Calculated properties

r²SCAN run on Ba3Ga3Ge2SbO14 in P321 finished: static εr = 11
PBEsol run on tetragonal NaCd2GaS4 in I-42m, no. 121 finished: static εr = 9
r²SCAN run on MgH4O2I2 in C2/m finished: static εr = 6
r²SCAN run on tetragonal Cs2TiBr4Cl2 in I4/mmm, no. 139, using the Rb2TiBr4Cl2 cell parameters finished: static εr = 7